Computed values

* Al3LuO6 (space group P2_1/c): r²SCAN+rVV10 ρ 6.20 g/cm3, energy above the convex hull of competing phases 31 meV per atom, cohesive energy E_c 6.79 eV/atom
* MoBa2O4 (space group I4/mmm): r2SCAN ρ 6.57 g/cm3, energy above the convex hull of competing phases -9 meV per atom, cohesive energy E_c 5.71 eV/atom, DOS at the Fermi level 0.19 per eV per atom
* ZnSr2SiS5 (space group P2_1): r2SCAN ρ 3.27 g/cm3, energy above the convex hull of competing phases 49 meV per atom, cohesive energy E_c 4.31 eV/atom
* UFe6O12 (space group R-3): r2SCAN ρ 6.24 g/cm3, energy above the convex hull of competing phases 99 meV per atom, cohesive energy E_c 5.47 eV/atom
* Zn5Fe3Ti4 (space group P-6m2): PBEsol ρ 7.01 g/cm3, energy above the convex hull of competing phases 60 meV per atom, DOS at the Fermi level 0.91 per eV per atom
* Sn3SiO5 (space group Pnma): r²SCAN+rVV10 ρ 5.11 g/cm3, energy above the convex hull of competing phases 81 meV per atom, cohesive energy E_c 5.19 eV/atom
* TaSe (space group Pnma): r²SCAN+rVV10 ρ 11.86 g/cm3, energy above the convex hull of competing phases 200 meV per atom, cohesive energy E_c 6.07 eV/atom, DOS at the Fermi level 0.28 per eV per atom
* BiAu7Cr (space group C2/m): r2SCAN ρ 15.58 g/cm3, energy above the convex hull of competing phases 21 meV per atom, cohesive energy E_c 3.33 eV/atom, DOS at the Fermi level 0.31 per eV per atom
* ReMgN3 (space group Cc): r2SCAN ρ 4.34 g/cm3, cohesive energy E_c 5.05 eV/atom
* AuReN2 (space group P63/mmc): r2SCAN ρ 14.55 g/cm3, cohesive energy E_c 5.18 eV/atom, DOS at the Fermi level 0.138 per eV per atom
* Cu15O20As2 (space group C2/m): r2SCAN ρ 5.94 g/cm3, energy above the convex hull of competing phases 33 meV per atom, cohesive energy E_c 4.11 eV/atom
* MgK4P2 (space group R-3m): LAK ρ 1.60 g/cm3, energy above the convex hull of competing phases 64 meV per atom
* alpha-SnCsBr3: r2SCAN ρ 4.13 g/cm3, energy above the convex hull of competing phases -2 meV per atom, cohesive energy E_c 2.94 eV/atom
* Gd2ZrO5 (space group Cmcm): r2SCAN ρ 6.23 g/cm3, energy above the convex hull of competing phases 54 meV per atom, cohesive energy E_c 7.20 eV/atom
* AgHg2InSe4 (space group I-42m): r²SCAN+rVV10 ρ 6.89 g/cm3, energy above the convex hull of competing phases 13 meV per atom, cohesive energy E_c 2.63 eV/atom, DOS at the Fermi level 0.00 per eV per atom
* V2CaP2 (space group I4/mmm): r2SCAN ρ 3.99 g/cm3, cohesive energy E_c 4.61 eV/atom, DOS at the Fermi level 0.466 per eV per atom
* SrCu2O2 (space group I41/amd): r2SCAN ρ 5.62 g/cm3, cohesive energy E_c 4.58 eV/atom [experiment: density = 5.51 g/cm³ (single crystal, direct density measurement)]
* Zn3CuO3 (space group P2_12_12): r2SCAN ρ 6.23 g/cm3, energy above the convex hull of competing phases 82 meV per atom, cohesive energy E_c 3.72 eV/atom, DOS at the Fermi level 0.03 per eV per atom
* Nb2TiO4 (space group P-1): r²SCAN+U ρ 5.76 g/cm3
* Bi2Sn3Te2S4 (space group R-3m): r²SCAN+rVV10 ρ 6.32 g/cm3, energy above the convex hull of competing phases 55 meV per atom, cohesive energy E_c 3.37 eV/atom
* CdOI2 (space group P-3): r²SCAN+rVV10 ρ 5.54 g/cm3, energy above the convex hull of competing phases 58 meV per atom, cohesive energy E_c 2.40 eV/atom
* TaMoN (space group P4/nmm): r2SCAN ρ 13.06 g/cm3, energy above the convex hull of competing phases 19 meV per atom, cohesive energy E_c 7.01 eV/atom, DOS at the Fermi level 0.23 per eV per atom
* MoRuIn2Se6 (space group P-1): r²SCAN+rVV10 ρ 5.91 g/cm3, energy above the convex hull of competing phases 121 meV per atom, cohesive energy E_c 3.95 eV/atom, DOS at the Fermi level 0.18 per eV per atom
* Zn5Ta3Ba (space group P-3m1): r2SCAN ρ 8.70 g/cm3, energy above the convex hull of competing phases 40 meV per atom, cohesive energy E_c 3.83 eV/atom, DOS at the Fermi level 0.49 per eV per atom
* ordered Hf0.5Ti0.5 (space group Pm-3m): PBEsol ρ 9.85 g/cm3, energy above the convex hull of competing phases 138 meV per atom, DOS at the Fermi level 1.94 per eV per atom
* V2OCl4 (space group P21/m): r²SCAN+U+rVV10 ρ 3.07 g/cm3, energy above the convex hull of competing phases 79 meV per atom
* MoYSe3 (space group C2/m): r²SCAN+rVV10 ρ 5.94 g/cm3, energy above the convex hull of competing phases 171 meV per atom, cohesive energy E_c 4.95 eV/atom
* CrC3O6 (space group Pnnn): r²SCAN+U+rVV10 ρ 1.87 g/cm3, energy above the convex hull of competing phases 118 meV per atom
* Fe4Ti3Ge6 (space group P2_1/m): PBEsol ρ 7.25 g/cm3, energy above the convex hull of competing phases 166 meV per atom, DOS at the Fermi level 0.83 per eV per atom
* alpha-GeS: r²SCAN+rVV10 ρ 4.12 g/cm3, cohesive energy E_c 3.85 eV/atom [experiment: density = 4.24 g/cm³ (orthorhombic), cohesive energy = 715 kJ/mol, or 3.71 eV per atom (heats of formation)]
* VCrCoCaSe6 (space group P1): r2SCAN ρ 5.30 g/cm3, energy above the convex hull of competing phases 74 meV per atom, cohesive energy E_c 3.97 eV/atom, DOS at the Fermi level 0.11 per eV per atom
* RuLaF7 (space group P2/c): r²SCAN+rVV10 ρ 5.25 g/cm3, energy above the convex hull of competing phases 14 meV per atom, cohesive energy E_c 5.00 eV/atom